## monoclinic ZrO₂, Mg–C complex (Mg_Zr–C_O), charge -1, spin 1/2, on the O site with 3 Zr at a mean 2.09 Å, about C1 symmetry, nucleus: Zr with 6 O at 2.10 to 2.29 Å and 1 C at 2.38 Å, 2.38 Å from the atom with the most spin
HSE06 hybrid DFT results
remark: this charge is never the stable one; the isotropic part is numerically unsure by about 3 MHz; the isotropic part lacks core polarization
smallest-magnitude principal value of the ⁹¹Zr hyperfine tensor: -37.2 MHz
intermediate-magnitude principal value of the ⁹¹Zr hyperfine tensor: -39.3 MHz
largest-magnitude principal value of the ⁹¹Zr hyperfine tensor: -67.0 MHz

## ordered Hf₀.₅Zr₀.₅O₂ (space group Pc, No. 7), substitutional Fe impurity at the Hf site (Fe_Hf), polar orthorhombic phase, Hf and Zr in alternate (001) planes, charge +1, spin 5/2, about C1 symmetry, nucleus: Zr with 7 O at 2.03 to 2.25 Å, 3.31 Å from the atom with the most spin
HSE06 hybrid DFT results
remark: hardly checked against measurements for such a metal; a lower, rearranged state exists; the isotropic part is numerically unsure by about 3 MHz; the isotropic part lacks core polarization
smallest-magnitude principal value of the ⁹¹Zr hyperfine tensor: -1.72 MHz
intermediate-magnitude principal value of the ⁹¹Zr hyperfine tensor: -1.75 MHz
largest-magnitude principal value of the ⁹¹Zr hyperfine tensor: -2.77 MHz